Simulation summary

V_O–2H complex near the Al$_2$O$_3$/GaN(0001) interface, 2.7 Å into the amorphous Al2O3 from interface 1, the Ga face, (0001), of GaN against Al2O3
functional: HISS
remark: one site in one model; a metastable level in HSE06; the passivant doesn't stay bonded at the defect; includes a wider rearrangement of the stack; the defect moves or rebonds away from this site; the same calculation in HSE06 missed its lab check
E(+4/+3) − E$_V$, with E$_V$ of GaN: 2.97 eV

V_N near the Si$_3$N$_4$/GaN(1-100) interface, 2.5 Å into the amorphous Si3N4 from interface 2, at a site bonded to 3 Si
functional: HSE06
remark: one site in one model; a metastable level; not converged with the cell's size; this method missed its lab check
E(+3/+2) − E$_V$, with E$_V$ of GaN: 1.56 eV
depth of the (+3/+2) level below the GaN conduction band minimum: 1.65 eV
+3/+2 trap level above the valence band edge of amorphous Si$_3$N$_4$: 0.59 eV
E$_{CBM}$(a-Si$_3$N$_4$) − ε(+3/+2): 3.86 eV

(V_N + H) near the interface of polar-oriented GaN with overlying SiO$_2$, 5.9 Å into the GaN from interface 2, the N face, (000-1), of GaN against SiO2
functional: TASK
remark: one site in one model; a metastable level in HSE06; the passivant doesn't stay bonded at the defect; the same calculation in HSE06 missed its lab check
E(+2/+1) − E$_V$, with E$_V$ of GaN: 2.10 eV